Crystal & Symmetry & Functional & Volume per atom [Å3/atom] \\
\hline
Na2LiNbSe4 & C2 & r2SCAN+rVV10 & 23 \\